First-principles data

Q: What does PBE+D3(BJ) give for a sheet of GaSe (two layers, turned 180°, Se over a hollow)?
A: The binding energy per unit area between the two layers is 0.298 J/m2.

Task: estimate the PBE result for InGaAl₄P₂As₄ (space group Pmm2) (2 + 2 superlattice).
Answer: harmonic average of the effective mass of holes over crystal directions 0.214 m_e

Task: estimate the HSE06 result for a 2D sheet of ordered In₀.₅Ga₀.₅Se (two layers, parallel, Se over In) (remark: doubtful).
Answer: electron affinity χ 4.38 eV

Q: What does PBEsol give for ordered Cd₀.₂₅Hg₀.₂₅Zn₀.₅S (space group P3m1) (1 + 1 superlattice)?
A: The formation energy is -0.59 eV/atom.

Q: What does PBEsol give for TiTaMo (space group Imma)?
A: The atomic volume is 16.5 Å3/atom.

Task: estimate the PBE result for Cu₂CoSn (space group Cmcm).
Answer: atomic volume 13.8 Å3/atom

Q: What does r²SCAN give for a sheet of In2TeSe (remark: doubtful: it includes the strain energy of another functional's geometry)?
A: The formation energy is -0.54 eV/atom.

Q: What does PET-OMat-S (machine-learned potential) give for CuRuRhNiAl4 (space group Pmm2) (1 + 1 superlattice)?
A: The atomic volume is 13.1 Å3/atom.

Task: estimate the PET-OMat-S (machine-learned potential) result for Ti₂PBr (space group P-6m2).
Answer: formation energy -0.88 eV/atom

Q: What does PBE give for Ta₂NbVC₂ (space group P3m1) (1 + 1 superlattice)?
A: The mean density of states in a window of roughly ±0.4 eV centred on E_F is 0.460 states/eV per atom.

Q: What does PBE give for Ti₂CoCu (space group P4/nmm)?
A: The lattice constant a is 3.053 Å, the lattice parameter c is 12.01 Å, the crystal density is 6.475 g cm⁻³, the average nearest-neighbour interatomic distance is 2.565 Å and the average distance between Co and its 14 nearest neighbours is 2.762 Å.

Task: estimate the PET-OMAD-S (machine-learned potential) result for TaAlAg₂ (space group Pccm) (2 + 2 superlattice).
Answer: formation energy 0.05 eV/atom